DFT results

- monoclinic HfO2, C_O–Si_Hf center, charge -1, spin 1/2, on the O site with 4 Hf at a mean 2.20 Å, about C1 symmetry, nucleus: Hf with 6 O at 2.02 to 2.31 Å and 1 C at 2.33 Å, 2.33 Å from the atom with the most spin: DFT-HSE06 (remark: this charge is never the stable one; the isotropic part lacks core polarization) smallest-magnitude principal value of the ¹⁷⁷Hf hyperfine tensor 3.44 MHz, ¹⁷⁷Hf A-tensor eigenvalue of intermediate magnitude 4.80 MHz, largest-magnitude principal value of the ¹⁷⁷Hf hyperfine tensor 12.1 MHz